DFT results

Calculations on the (0 1 0) Li2PdO2 surface (space group Immm) (7.6 Å film) with revPBE (remark: doubtful: it includes the strain energy of another functional's geometry) yield an E_surf of 0.5 J/m2.
Calculations on the (11-20) Ga3PAsSb surface (space group P3m1) (4.1 Å film) with PET-OMAD-S (machine-learned potential) yield an E_surf of 0.5 J/m2.